Simulation summary

Ru(0001)/amorphous HfO2/Ru(0001) stack, Hf atom (bonded to 5 O at 2.09 to 2.15 Å and 2 Ru at 2.86 to 3.27 Å; 2.0 Å from the defect's centre; 2.6 Å into the amorphous HfO2 from the electrode's outer plane) at an O vacancy (2.2 Å into the amorphous HfO2 from the electrode's outer plane) in a stack by PBEsol ΔSCF on r2SCAN geometries (remark: atoms' shifts narrowly missed their lab check; one small model of the interface; the stack has a lower, rebuilt form; includes a wider rearrangement of the stack; a final state screened by an electron from the metal, up to 1 eV under the poorly screened one; the shift's zero is unsure by a few tenths of an eV; the frozen core made Hf's shifts 21% too large in test molecules) => ΔBE(Hf 4f) vs. the defect-free a-HfO2 average at 3–5.5 Å from the metal -0.30 eV, frozen-orbital (initial-state) contribution to the Hf 4f BE shift relative to the mean line of defect-free amorphous HfO2 at 3–5.5 Å from the metal 0.28 eV, Hf 4f core-level shift due to final-state effects, taking as reference the mean line 3 to 5.5 Å from the metal in the defect-free amorphous HfO2 layer -0.58 eV
isolated neutral Cl–W diatomic system, lowest electronic state found, relative to the separated-atom limit by scalar-relativistic MP2 (remark: not checked against measurements) => E_int at R = 0.9 Å 207.3 eV
Σ17(223)[1-10] symmetric tilt interface in a bicrystal of fcc Al by LAK + Landauer transport (remark: the same calculation in r2SCAN missed its lab check) => area-normalized resistance 0.371 fΩ m², 1 − T̄ (T̄ = mean electron transmission probability) 33.7 %, Landauer G/A 0.9092 ×10¹⁵ S/m²
rutile TiO2 with 1 Ti replaced by Mg and 1 oxygen vacancy in a supercell of 8 formula units, coherent (110) epitaxy on IrO2, most stable of the configurations tested, Cm, axes in the ideal rutile setting with a ≤ b by PBEsol (remark: not checked against measurements; functionals disagree on whether it's polar; for one orientation of the dopants; the cell is polar, so this may be a frozen ferroelectric's response; its symmetry isn't settled; undoped rutile TiO2 comes out much too soft; includes local shifts around the defects) => ionic polarisation (point-charge model, formal valences) 33.7 μC cm⁻²
Mo monomer on a monolayer of Pt strained pseudomorphically to Ru(0001) by PBEsol (remark: the same calculation in r2SCAN+rVV10 missed its lab check on metal adatoms; the added element's arrangement is assumed) => adatom adsorption energy E_ads (gas-phase atom as zero, negative if bound) -3.835 eV
amorphous SiO2 with 4.1 OH per nm², surface O atom (bonded to Si; accepting an H bond from N, accepting an H bond from O; 0.4 Å below the adsorbate-free surface's top heavy atom) beside reacted Al(NMe2)3 (turned into C6H20AlN3 (with H2 from the slab, on O)), coverage 0.69 per nm² by r2SCAN+rVV10 (remark: one small patch, and a learned potential made the glass; the surface is metastable, as it has a lower form; other products may be lower) => oxygen–silicon bond length 1.58 angstrom, H···A distance as acceptor A in O–H···A 1.62 angstrom, H···A distance as acceptor A in N–H···A 1.60 angstrom
the aqueous cleavage of the Si-O bond of Si(OH)2F-OSi(OH)3 (a cluster model of SiO2) by OH⁻, 3 further explicit waters, etchant at 1 mol/L, associative path by LC-ωPBE-D3(BJ)/SMD//B3LYP-D4 (remark: this method missed its lab check; the change with temperature is unreliable) => log10 of the Eyring rate constant per bond (s⁻¹) at 80 °C and 1 M etchant 6.3
free-standing (100) slab of antipolar orthorhombic (Pbca) HfO2 with 6 cation layers, Miller indices referred to a 10.0 × 5.2 × 5.0 Å cell, under -1.5% biaxial strain, clean surfaces by r2SCAN+rVV10 (remark: not checked against measurements) => out-of-plane distance between metal-ion layers 1 and 2, numbered from the termination with the higher vacuum level 2.608 angstrom, out-of-plane distance between metal-ion layers 2 and 3, numbered from the termination with the higher vacuum level 2.706 angstrom, out-of-plane distance between metal-ion layers 3 and 4, numbered from the termination with the higher vacuum level 2.341 angstrom, out-of-plane distance between metal-ion layers 4 and 5, numbered from the termination with the higher vacuum level 2.716 angstrom, out-of-plane distance between metal-ion layers 5 and 6, numbered from the termination with the higher vacuum level 2.296 angstrom
vacuum-separated Hf0.5Zr0.5O2 (110) slab containing 16 cation layers and constructed from the monoclinic structure (space group P21/c), layered order with Hf and Zr each on every other plane, no surface passivation by one-shot HSE06 on r2SCAN+rVV10 orbitals and geometries (remark: not checked against measurements; the k-mesh can miss a band edge) => EEA from the bulk CB edge on the high-vacuum-level side of the film 1.47 eV, bulk-based EA of the surface with the lower E_vac 1.30 eV
dissociative attachment process e + InOI → O⁻ + InI in the gas phase by B2GP-PLYP-D3(BJ)//ωB97X-D3(BJ) (remark: not checked against measurements) => reaction threshold energy from thermochemistry at 0 K 0.98 eV
cobalt aluminide (CoAl) (space group Pm-3m), C bound to the Al vacancy, C adjacent to 4 Co and 1 Al by PBEsol on rescaled r2SCAN geometries (remark: not checked against measurements; run without spin, though r2SCAN would give the crystal moments) => binding energy of interstitial carbon to the vacancy excluding ZPE (positive for attraction) 2.49 eV, C–vacancy binding energy (relative to interstitial C, positive for attraction, with r2SCAN ZPE correction) 2.52 eV
formation of S(O)2(OH)(OGe(OH)3) and SiH3(OH) from H2SO4 and Ge(OH)3(OSiH3) in water, un-ionized molecules at 1 M in pure water, without explicit solvation by ωB97M-V/SMD//B3LYP-D4 (remark: checked against only a few measurements) => free-energy change ΔG from reactants to products at 25 °C 5.6 kJ mol⁻¹, electronic energy of reaction 1.0 kJ mol⁻¹
wurtzite GaN with Sr on 25% of the cation sites and Ge on 25% of the cation sites, stress-free, one quasi-random Ga24Sr12Ge12N48 cell by LDA (remark: not checked against measurements; the gap is narrow, which makes responses unsure) => kt2 (electromechanical coupling) 2.8 %
CF3COOH on clean Si(100)-p(2×2) with buckled dimers, molecular adsorption, coverage 0.85 nm⁻² by r2SCAN+rVV10 (remark: at best metastable, as a reacted form is lower in r2SCAN+rVV10) => length of the shortest adsorbate-to-surface C-Si bond 1.99 angstrom, length of the shortest adsorbate-to-surface O-Si bond 1.72 angstrom, largest change in d(C–O) from the free to the adsorbed molecule 0.229 angstrom, largest change in C-C bond length on adsorption -0.019 angstrom, largest change in d(C–F) from the free to the adsorbed molecule 0.019 angstrom
Si-Ge bond breaking by H2F3⁻(aq) in SiGe modeled as a Si(GeH3)(OH)2-GeH3 cluster, 3 extra explicit H2O, [etchant] = 1 M, associative pathway by ωB97M-V/C-PCM//B3LYP-D4 (remark: this method missed its lab check) => Gibbs free energy of intermediate 3 (bond cleaved, new group on the central atom) relative to the separated reactants at 25 °C 27.6 kJ mol⁻¹, relative Gibbs energy of TS4 (5 H transfers, 25 °C, separated reactants taken as zero) 26.3 kJ mol⁻¹, Gibbs free energy change from the separated reactants to the product complex at 25 °C -90.9 kJ mol⁻¹
process e⁻ + Ni(PF3)4 → Ni(PF3)3⁻ + PF3 (DEA, gas phase) by B2GP-PLYP-D3(BJ)//ωB97X-D3(BJ) (remark: not checked against measurements) => reaction threshold energy from thermochemistry at 0 K 0.17 eV